Computed values

| Compound | Symmetry | Theory | Remark | Mixing enthalpy with respect to P4/mbm KAuSe<sub>2</sub> and P4/mbm KAuS<sub>2</sub> [meV/atom] |
|---|---|---|---|---|
| KAuSeS | I4/m | SCAN | doubtful: it includes the strain energy of another functional's geometry | 4.492 |